{"compound": "one O atom on free-standing graphene with a six-atom hole (one ring) whose 6 rim atoms are replaced by O", "system": "at the top of the permeation barrier", "method": "rev-vdW-DF2 on r2SCAN+rVV10 geometries", "remark": "the top is that of leaving the landing site, not of the opening itself; changing places with one of the sheet's atoms may be far easier", "net spin magnetic moment μ_s [Bohr magnetons]": 1.98}
{"compound": "substitutional F on the O site in amorphous Ga-Zn-O (Ga:Zn = 1:1)", "system": "site: O, original bond lengths: O–Ga 1.85 and 1.89 Å, O–Zn 2.12 and 2.25 Å", "method": "DFT-r2SCAN", "remark": "a learned potential made the glass; not checked against measurements; one site in one model", "(+/−) transition level below the conduction band [eV]": -0.47}
{"compound": "MoC", "space_group": "P-6m2", "system": "Ag migration by the interstitial mechanism", "method": "RPBE on r2SCAN geometries", "remark": "not checked against measurements", "activation energy for migration within the (001) plane [eV]": 1.77, "3D migration barrier [eV]": 3.14, "solution energy at the highest saddle point, relative to bulk Ag [eV]": 13.02, "energy of the true interstitial relative to the lowest-energy configuration, in which it occupies a host site [eV]": 1.20, "activation energy for migration as a true interstitial, with no stop on a host atom's site [eV]": 3.29}
{"compound": "bulk SiGe (F-43m) in which 3.12% of the silicon sites are occupied by sulfur (impurity density 7.3×10²⁰ cm⁻³)", "system": "chemically ordered alloy, ordered neutral dopants, lattice constants fixed at pristine r2SCAN values, dopant site symmetry -43m, SOC neglected", "method": "LAK on r2SCAN geometries", "remark": "not checked against measurements; another form is close in energy, and other methods may prefer it; a negative gap means that bands overlap; its carriers are neither clearly free nor bound", "energy separation of filled and empty bands in the doped crystal at the calculated k-points [eV]": -0.009}
{"compound": "reaction Al(Cp)* → Al* + (Cp)* on Al-terminated Ni2Al3(10-11)", "method": "RPBE//rev-vdW-DF2", "remark": "this method puts whole depositions too far uphill", "surface reaction energy ΔE, each adsorbate in its own cell [eV]": -0.25}
{"compound": "gas-phase reaction of MoF5 with (CH3)3CNH2 to form Mo((CH3)3CNH)F4 by proton transfer and HF elimination", "method": "PW6B95-D3(BJ)//ωB97X-D3(BJ)", "remark": "the same calculation in ωB97M-V missed its lab check on activation energies", "298 K activation enthalpy for the doublet channel measured from the separated-reactant asymptote [kJ/mol]": -16.7}
{"compound": "reaction Ni(CH2CHCH2)(Cp)* → Ni(CH2CHCH)(Cp)* + H* on Al/Ni-terminated NiAl(110) precovered with 22.4 Ni per nm²", "system": "surface cell area 0.94 nm²", "method": "rev-vdW-DF2", "remark": "this method missed its lab check on clean surfaces' barriers; the surface itself rearranges; the program warned about an electronic state; an adsorbate's ring lies on the surface, and has nearly left its metal; an adsorbed state may be short-lived; the layer rearranges into a higher form than its reference, and a lower one may exist; only an estimate, as no saddle converged", "activation energy from the adsorbed reactant [eV]": 0.55}
{"compound": "gas-phase oxidative addition NbHCp2 + H2 → NbH3Cp2", "method": "PBE0-D3(BJ) on a saddle from the learned potential OrbMol-v2", "remark": "not checked against measurements; DFT didn't confirm this saddle", "triplet-path TS energy relative to the isolated reactants (electronic, no ZPE) [kJ/mol]": 247.3}
{"compound": "ZrN (zirconium nitride)", "space_group": "No. 225", "system": "Hf diffusion by exchange with a vacancy, occupying the Zr lattice site, associated with a missing Zr atom", "method": "PBEsol on r2SCAN geometries", "remark": "not checked against measurements", "binding energy of the solute–vacancy pair (positive values mean binding) [eV]": 0.05}
{"compound": "unpassivated Ge(100) reconstructed into asymmetric dimers with p(2×2) periodicity", "system": "band of the Ge-N stretch of N bonded to two C and Ge (one mode per cell) at the reacting site after the step Hf(NMe2)4 → Hf(NMe2)3* + NMe2*, cell area 1.3 nm²", "method": "DFT-PBEsol", "remark": "not checked against measurements; another conformer than in r2SCAN+rVV10; the product may have lower forms; rough, from few k-points", "per-cell infrared absorption intensity summed over x and y in the surface plane [km/mol]": 7.6}
{"compound": "bare C54-TiSi2(001)", "system": "N atom (in C6H18N3Ti; bonded to 2 C and Ti, and to Ti of the surface; one of 2 alike) of reacted TiCp(NMe2)3 (split into C6H18N3Ti (on Si and Ti) and C5H5 (on Ti)), coverage 0.64 per nm²", "method": "r2SCAN ΔSCF on r2SCAN+rVV10 geometries", "remark": "its lab check passed, but had no case like this; the thin slab distorts; the surface is metastable, as it has a lower form; other products may be lower", "binding energy of the N 1s photoemission line (zero at the Fermi level, calibrated using one measured line) [eV]": 398.35}
{"compound": "bare α-Al2O3 (0001) substrate", "system": "Cl atom (bonded to Al of the surface) of intact adsorbed SiH3Cl, coverage = 0.73/nm2", "method": "r2SCAN+rVV10", "remark": "partly dissociated, with a bond stretched by over 18%; at best metastable, as a reacted form is lower; a bond of the surface opens", "chlorine–aluminum bond distance to the surface [Å]": 2.20, "vertical distance above the highest heavy atom of the adsorbate-free surface [Å]": 2.5}